When NbGa2Al (I4/mmm) is calculated with isotropic Eliashberg theory in r2SCAN, the superconducting critical temperature Tc (isotropic Migdal–Eliashberg, r2SCAN) is 0.0 K.